| Compound | Symmetry | Case | Theory | Remark | Magnetic moment per atom [μB per atom] |
|---|---|---|---|---|---|
| Mn2Ge | P-62m | - | AM05+SOC | - | 1.86 |
| Ba4NiAsO8 | Cmmm | on the lattice of Ba4NiSbO8 | DFT-PBEsol | - | 0.07 |
| Fe2InTi | P4/mmm | spins parallel | AM05 | - | 0.19 |
| LiNbO3-type MnO3Ti | - | -2.4% biaxial strain in the (0001) plane | PBE0 | - | 0.00 |
| HfIrMnRh | F-43m | - | DFT (LDA) | - | 1.18 |
| NdRu2AsP | I4mm | - | WC | - | 0.68 |
| Co4PtTi | F-43m | -1.5% biaxial strain in the (111) plane | r2SCAN+rVV10 | doubtful | 1.06 |
| CoIr5 | Amm2 | spins up-down-up-down | DFT-r2SCAN | - | 0.00 |
| Ag2Mn2TiSe6 | P-31m | - | DFT-r2SCAN | - | 0.73 |
| FePd2Zr | I4/mmm | - | DFT-PBEsol | - | 0.59 |
| rutile MoO2 | P42/mnm | -0.75% biaxial strain in the (110) plane | DFT-r2SCAN | - | 0.67 |
| Fe2NiPd3 | C2/m | - | DFT-r2SCAN | - | 1.38 |